Within DFT-r2SCAN, Zn16S15 (I-43m) is found to have a hydrogenic donor binding energy of 47.2 meV, an aB* of a hydrogen-like donor of 10.8 Å and an ε_static (point-charge screening) of 14.9.
Within DFT-HSE06, Mg3WO6 (P21/c) is found to have a calculated direct band gap of 4.78 eV, a D_calc of 5.75 g cm⁻³ and a signed distance to the hull of all other phases (positive above) of 64 meV per atom.
Rb2Si4O9 (P63/m) was studied in DFT-r2SCAN, where its mean atomic volume equals 12.5 Å³/atom.
Within r2SCAN+rVV10, LiB32P32 (P-43m) is found to have a total magnetic moment per atom of 0.00 Bohr magnetons per atom.
Pb2HfO4 (P42/mbc) was studied in DFT-HSE06, where its calculated energy gap equals 3.33 eV.
Within DFT-r2SCAN, BaSrNiCu2 (Cmcm) is found to have a formation energy of 0.04 eV/atom.
ScVGe (P4/nmm) was studied in DFT-HSE06, where its calculated energy gap equals 0.00 eV.
SbSiSe (Pnna) was studied in r2SCAN+rVV10, where its total magnetic moment per atom equals 0.00 Bohr magnetons per atom.